Computed values

CaPdAu5 [I-4m2] by r2SCAN => absolute value of eQV_zz/h at the palladium nucleus 67.2 MHz, highest NQR transition frequency for Pd 20.2 MHz
Fe6GaGe [P-6m2] by r2SCAN => absolute value of eQV_zz/h at the germanium nucleus 2.18 MHz, highest NQR transition frequency for Ge 0.364 MHz